First-principles data

| Crystal | Space group | Case | Theory | Result |
|---|---|---|---|---|
| La2HfN3 | C2/c | - | r²SCAN | energy of formation -1.59 eV per atom |
| B19 TiPd | Pmma | (011) surface | r²SCAN | work function 4.09 eV |
| CrBe15Si16As32 | I-4 | - | r²SCAN | bulk modulus 83 GPa |
| Pb4Zr3TeO13 | R3m | - | r²SCAN+rVV10 | theoretical band gap 1.97 eV |
| Cs3Mo2Cl9(11-20) slab | P63/mmc | - | r²SCAN+U+rVV10 | surface energy 0.22 J/m² |
| TlY3N2(10-10) slab | P63/mmc | - | r²SCAN | surface energy 1.07 J/m² |
| Sc3MgAg4 | R-3m | - | r²SCAN | energy of formation -0.26 eV per atom |
| FeVMoO7 | P-1 | - | HSE | net moment 0.00 μB per atom |
| MnVO4 | Cmcm | - | r²SCAN+U | theoretical least direct gap 0.45 eV |
| ordered Mg0.75Zn0.25Te | P-43m | - | DD-RSH-CAM with spin-orbit coupling | theoretical excess of the least direct gap over the band gap by DD-RSH-CAM 0.00 eV |
| LaSbS3 | P21/c | - | HSE06 with spin-orbit coupling | excess of the least direct gap over the band gap by HSE06 with spin-orbit coupling 0.24 eV; narrowing of HSE06's band gap by spin-orbit coupling 0.02 eV |
| CaTeO4 | Pbcn | - | r²SCAN+rVV10 | density 4.69 g/cm³; energy above competing phases -36 meV/atom; cohesive energy 4.71 eV/atom |